First-principles data

[r2SCAN+rVV10] rhombohedral Sb2Te3(0001)/tetragonal GeO2(100) stack: ideal work of separation (W_sep) = 0.247 J m⁻², shortest nearest-neighbor distance across the interface = 3.14 angstrom, interfacial dipole shift = -0.833 eV
[r2SCAN+rVV10] Cmcm LaRh(111) on Aea2 Si2CN4(100) (remark: this method failed a lab check: work of separation): ideal work of separation (W_sep) = 2.24 J m⁻²
[r2SCAN+rVV10] P42/nmc HgI2(001) on P21/c As2Se3(010): ideal work of separation (W_sep) = 0.184 J m⁻², shortest nearest-neighbor distance across the interface = 3.46 angstrom, interfacial dipole shift = -0.0405 eV
[r2SCAN+rVV10] cubic BAs(110)/tetragonal AgInSe2(110) stack: ideal work of separation (W_sep) = 0.927 J m⁻², shortest nearest-neighbor distance across the interface = 2.06 angstrom, interfacial dipole shift = 0.285 eV
[r2SCAN+rVV10] Fm-3m Ca(111) on Fm-3m Be2C(111) (remark: this method failed a lab check: work of separation): ideal work of separation (W_sep) = 0.471 J m⁻²
[r2SCAN+rVV10] Fd-3m LaPt2(110) on F-43m CdSe(110) (remark: this method failed a lab check: work of separation): ideal work of separation (W_sep) = 1.58 J m⁻²
[r2SCAN+rVV10] Pnma PtGe(001) on P63/mmc Mg(0001), fit 2: ideal work of separation (W_sep) = 1.82 J m⁻², shortest nearest-neighbor distance across the interface = 2.56 angstrom, contact potential = 0.937 eV
[r2SCAN+rVV10] CsCl-type NdZn(111)/trigonal Ag2BaS2(0001) stack (remark: this method failed a lab check: work of separation): ideal work of separation (W_sep) = 2.76 J m⁻²
[r2SCAN+rVV10] P63/mmc Ti(0001) on P-4m2 InGaAs2(100) [zincblende (110)] (remark: this method failed a lab check: work of separation): ideal work of separation (W_sep) = 2.70 J m⁻²
[r2SCAN+rVV10] hexagonal MoSe2(0001)/orthorhombic InVO4(010) stack: ideal work of separation (W_sep) = 0.285 J m⁻², shortest nearest-neighbor distance across the interface = 3.07 angstrom, interfacial dipole shift = -1.42 eV
[r2SCAN+rVV10] bcc V(100)/cubic RuSi(100) stack (remark: this method failed a lab check: work of separation): ideal work of separation (W_sep) = 4.64 J m⁻²
[r2SCAN+rVV10] Pbam Ca2SnO4(101) on P212121 Ag2GeO3(001): ideal work of separation (W_sep) = 1.47 J m⁻², shortest nearest-neighbor distance across the interface = 2.15 angstrom, interfacial dipole shift = -1.75 eV
[r2SCAN+rVV10] hexagonal ZrB2(0001)/fcc Au(111) stack, lattice match 4: ideal work of separation (W_sep) = 4.02 J m⁻², shortest nearest-neighbor distance across the interface = 2.73 angstrom, contact potential = -0.500 eV
[r2SCAN+rVV10] hexagonal MoC(10-11)/α-Li3N(10-10) stack (remark: this method failed a lab check: work of separation): ideal work of separation (W_sep) = 2.00 J m⁻²
[r2SCAN+rVV10] Ibam SiSe2(010) on P63/mmc MoTe2(0001): ideal work of separation (W_sep) = 0.200 J m⁻², shortest nearest-neighbor distance across the interface = 3.85 angstrom, interfacial dipole shift = -0.128 eV
[r2SCAN+rVV10] Pna21 CdP2(100) on R-3m Sr3V2O8(01-12): ideal work of separation (W_sep) = 0.763 J m⁻², shortest nearest-neighbor distance across the interface = 2.21 angstrom, interfacial dipole shift = 1.01 eV